Computed values

V_S carrying 2 extra F atoms near the amorphous HfO<sub>2</sub>/single-layer WS<sub>2</sub> interface, interface 1, 1.5 Å deep in the monolayer WS<sub>2</sub> / TASK (remark: one site in one model; shallow levels aren't counted; includes a wider rearrangement of the stack) / stable charge with the Fermi level at the VBM of monolayer WS2: 2 e / stable charge with the Fermi level at the CBM of monolayer WS2: -1 e